| Formula | Symmetry | Case | Functional | Remark | Result |
|---|---|---|---|---|---|
| orthorhombic ordered TiPtGe₀.₄Si₀.₆ | #44 | - | optB88-vdW | doubtful: it includes the strain energy of another functional's geometry | ΔHf -0.89 eV/atom |
| In4GaAs5 | I-4m2 | neutral As vacancy (site 1 of 3), 30-atom cell, from the pure elements | DFT (PBEsol) | - | defect formation enthalpy ΔHf 2.44 eV |
| orthorhombic HfGe | #63 | (001) surface, 9.6 Å film | DFT (PBEsol) | - | surface energy σ 1.64 J/m2 |
| tetragonal Fr₂SnI₄ | #139 | - | HISS | - | theoretical minimum direct energy gap 1.689 eV |